Within r²SCAN on HSE06 geometries, a complex of a Li-on-Al substitution and a N monovacancy in wurtzite aluminium nitride (charge -2, spin 1/2, about Cs symmetry, nucleus: Al with 3 N at 1.92 to 1.96 Å, 2.99 Å from the atom with the most spin, mean of 2 alike) (remark: the sign means little, as η is near 1) is found to have a quadrupole coupling eQVzz/h of ²⁷Al of -4.79 MHz.

C on Al's site next to Mg on Al's site in alpha-Al2O3 [R-3c] (charge +3, spin 3/2, about C1 symmetry, nucleus: Al with 6 O at 1.83 to 2.02 Å, 2.02 Å from the atom with the most spin) was studied in r²SCAN on HSE06 geometries (remark: the ground state is unsure), where its quadrupole coupling eQVzz/h of ²⁷Al equals 6.44 MHz and its net spin on the atom (in its Voronoi cell) equals -0.015 electrons.

Within HSE06, a complex of an Al-on-In substitution and a N-on-O substitution in bixbyite diindium trioxide [Ia-3] (charge +2, spin 1/2, on the In site with 6 O at a mean 2.19 Å, about C1 symmetry, nucleus: Al with 4 O at 1.85 to 1.96 Å and 1 N at 1.91 Å, part of the defect, 1.91 Å from the atom with the most spin) is found to have a quadrupole coupling eQVzz/h of ²⁷Al of -5.27 MHz, a field-gradient asymmetry η of 0.62, a net spin on the atom (in its Voronoi cell) of 0.001 electrons, a net s spin on the atom (in its PAW sphere) of -0.002 electrons, a net p spin on the atom (in its PAW sphere) of -0.002 electrons and a net d spin on the atom (in its PAW sphere) of 0.002 electrons.

Al on Hf's site next to interstitial H in HfZrO4 [Pc] (polar orthorhombic phase, Hf and Zr in alternate (001) planes, charge +1, spin 1/2, about C1 symmetry, nucleus: Al with 6 O at 1.86 to 2.14 Å and 1 H at 2.13 Å, part of the defect, 2.14 Å from the atom with the most spin) was studied in HSE06 (remark: a lower, rearranged state exists), where its quadrupole coupling eQVzz/h of ²⁷Al equals 4.50 MHz, its field-gradient asymmetry η equals 0.66, its net spin on the atom (in its Voronoi cell) equals -0.005 electrons, its net s spin on the atom (in its PAW sphere) equals -0.002 electrons, its net p spin on the atom (in its PAW sphere) equals -0.002 electrons and its net d spin on the atom (in its PAW sphere) equals -0.001 electrons.